Simulation summary

[PET-OMat-S (machine-learned potential)] MnCoAs3 [Cmmm] (remark: doubtful: it includes the strain energy of another functional's geometry): formation energy from the elements = -0.08 eV per atom
[LDA] ZrRuCoAl [F-43m]: formation energy from the elements = -0.63 eV per atom
[MACE-MPA-0 (machine-learned potential)] Fe6SnSi [P4/mmm]: formation energy from the elements = -0.09 eV per atom
[OFR2] PbSnCuSe3 [P2_1/m] (remark: doubtful: it includes the strain energy of another functional's geometry): formation energy from the elements = -0.38 eV per atom
[HSE06] ZnCd3S4 [Pm]: formation energy from the elements = -0.78 eV per atom
[MACE-MPA-0 (machine-learned potential)] PbCdSn2TeSe3 [C2]: formation energy from the elements = -0.44 eV per atom
[r2SCAN] In3CuAl3Ge2 [P-62m]: formation energy from the elements = 0.09 eV per atom
[PET-MAD-S 1.6 (machine-learned potential)] Rb2Ag2TiSe4 [C222]: formation energy from the elements = -1.09 eV per atom
[PBEsol+D3] CdN6 [P2_1/c] (remark: doubtful: it includes the strain energy of another functional's geometry): formation energy from the elements = 0.30 eV per atom; vs expt.: CdN6 (Pbca): formation enthalpy = 107.8 kcal/mol, or 0.6678 eV/atom (298 K)
[rVV10] C10CdMn2O10 [P-1]: formation energy from the elements = -0.86 eV per atom
[PBEsol] Tl2MnF4 [I4/mmm]: formation energy from the elements = -1.89 eV per atom
[SCAN+rVV10] PtMoSe4 [C2/m] (remark: doubtful: it includes the strain energy of another functional's geometry): formation energy from the elements = -0.28 eV per atom